At the r2SCAN-D4//ωB97X-D3(BJ) level, the gas-phase dissociative electron attachment e⁻ + Mo(C2H4)(CO)2 → Mo(CO)2⁻ + C2H4 (remark: not checked against measurements) shows a thermochemical threshold energy at 0 K of 0.60 eV.

According to r2SCAN-D4//ωB97X-D3(BJ), the Cl-loss channel forming RuClBr2⁻ in DEA to gaseous RuCl2Br2 (remark: not checked against measurements) has a thermochemical threshold energy at 0 K of -0.75 eV.

According to ωB97M-V//ωB97X-D3(BJ), Os–Cl bond scission on electron attachment to gas-phase OsCl giving Os⁻ and neutral Cl (remark: not checked against measurements; includes a large, rough spin-orbit shift) has a thermochemical threshold energy at 0 K of 2.78 eV.

According to ωB97M-V//ωB97X-D3(BJ), the gas-phase dissociative electron attachment e⁻ + ZnMe(nBu) → Zn(nBu) + CH3⁻ (remark: not checked against measurements) has a thermochemical threshold energy at 0 K of 3.09 eV.

At the r2SCAN-D4//ωB97X-D3(BJ) level, the gas-phase dissociative ionization e⁻ + SiMe3(CF3) → SiMe3 + CF3⁺ + 2 e⁻ (remark: not checked against measurements) shows a thermochemical threshold energy at 0 K of 12.82 eV.

At the B2GP-PLYP-D3(BJ)//ωB97X-D3(BJ) level, the gas-phase ion-pair formation e⁻ + WF5(NHtBu) → WF5⁻ + NHtBu⁺ (rearranged) + e⁻ (remark: not checked against measurements) shows a thermochemical threshold energy at 0 K of 6.13 eV.

According to ωB97M-V//ωB97X-D3(BJ), the gas-phase dissociative ionization e⁻ + RhCp(thf) → RhCp⁺ + THF + 2 e⁻ (thf: tetrahydrofuran) (remark: not checked against measurements) has a thermochemical threshold energy at 0 K of 7.32 eV.

According to r2SCAN-D4//ωB97X-D3(BJ), the gas-phase dissociative ionization e⁻ + RhCp(N2) → Rh(N2)⁺ + Cp + 2 e⁻ (remark: not checked against measurements; a ground state's spin is unsure) has a thermochemical threshold energy at 0 K of 10.87 eV.

At the PBE0-D3(BJ)//ωB97X-D3(BJ) level, the gas-phase electron-impact dissociative ionization ZrFCl3 + e⁻ → F⁺ + ZrCl3 + 2e⁻ (remark: not checked against measurements) shows a thermochemical threshold energy at 0 K of 23.80 eV.

According to ωB97M-V//ωB97X-D3(BJ), the gas-phase dissociative electron attachment e⁻ + AlCl3(SMe2) → AlCl2(SMe2) + Cl⁻ (remark: not checked against measurements) has a thermochemical threshold energy at 0 K of 1.77 eV.

According to r2SCAN-D4//ωB97X-D3(BJ), the gas-phase DI channel e⁻ + TaOBr2 → 2e⁻ + TaOBr⁺ + Br (remark: not checked against measurements) has a thermochemical threshold energy at 0 K of 12.48 eV.

According to r2SCAN-D4//ωB97X-D3(BJ), the gas-phase dissociative ionization e⁻ + Ti(OMe)3(SMe) → Ti(OMe)3⁺ + SMe + 2 e⁻ (remark: not checked against measurements) has a thermochemical threshold energy at 0 K of 9.46 eV.

At the ωB97M-V//ωB97X-D3(BJ) level, the gas-phase dissociative ionization e⁻ + SiCl3(OCH2CF3) → SiCl3⁺ + OCH2CF3 + 2 e⁻ (remark: not checked against measurements) shows a thermochemical threshold energy at 0 K of 12.79 eV.

According to CCSD(T)//ωB97X-D3(BJ), the gas-phase DEA channel HCOCl + e⁻ → ClCO⁻ (as loosely bound fragments) + H (remark: not checked against measurements) has a thermochemical threshold energy at 0 K of 0.40 eV.

According to ωB97M-V//ωB97X-D3(BJ), the W(CO)5⁻ + PH3 channel of dissociative attachment to W(CO)5(PH3) in the gas phase (remark: not checked against measurements) has a thermochemical threshold energy at 0 K of -0.43 eV.

According to B2GP-PLYP-D3(BJ)//ωB97X-D3(BJ), the gas-phase dissociative ionization e⁻ + RuCp(CO) → RuCp⁺ + CO + 2 e⁻ (remark: not checked against measurements) has a thermochemical threshold energy at 0 K of 8.08 eV.